{"compound": "Ga2B2P3Sb", "space_group": "R3m, No. 160", "method": "PET-OMAD-S (machine-learned potential)", "elastic constant C44 [GPa]": 52.24, "Voigt-Reuss-Hill Poisson ratio ν_VRH": 0.244, "Vickers hardness (empirical model) [GPa]": 9.043, "isotropic aggregate V_P [km s⁻¹]": 6.254, "v_t (polycrystal) [km s⁻¹]": 3.639, "elastic-constant Debye temperature T_D [K]": 465.2}
{"compound": "MgPtCuGa", "space_group": "F-43m, No. 216", "method": "HSE06", "elastic constant C44 [GPa]": 72.99, "Voigt-Reuss-Hill Poisson ratio ν_VRH": 0.373}
{"compound": "TaNi2Si2", "space_group": "I4/mmm", "method": "PET-OMat-S (machine-learned potential)", "elastic constant C44 [GPa]": 87.74, "Voigt-Reuss-Hill Poisson ratio ν_VRH": 0.345, "isotropic aggregate V_P [km s⁻¹]": 5.629, "v_t (polycrystal) [km s⁻¹]": 2.735, "elastic-constant Debye temperature T_D [K]": 390.3}
{"compound": "KBa2TlI6", "space_group": "R3", "method": "PET-MAD-S 1.6 (machine-learned potential)", "elastic constant C44 [GPa]": 3.85, "Voigt-Reuss-Hill Poisson ratio ν_VRH": 0.403, "isotropic aggregate V_P [km s⁻¹]": 1.963, "v_t (polycrystal) [km s⁻¹]": 0.792, "elastic-constant Debye temperature T_D [K]": 71.41}